DFT results

Compound	Symmetry	Functional	Result
Zn4HfSiO8	I-4	HSE06@PBE	computed minimum direct band gap 4.357 eV
tetragonal HgCa₃O₄	P4/mmm	SevenNet-l3i5 (machine-learned potential)	lowest optical-branch frequency at the BZ center (negative for an imaginary mode) 77.26 cm-1
tetragonal NbHf₂CN₂	I4mm	MACE-MPA-0 (machine-learned potential)	C44 110.8 GPa; Poisson's ratio (Voigt–Reuss–Hill average) 0.285; longitudinal sound velocity vl (polycrystalline) 6.380 km/s; speed of sound (shear waves, polycrystal) 3.497 km/s; Debye temperature from elastic wave velocities 511.8 K
tetragonal CdGeBi₂	I-42d	DFT-r2SCAN	average volume per atom 34.8 Å^3/atom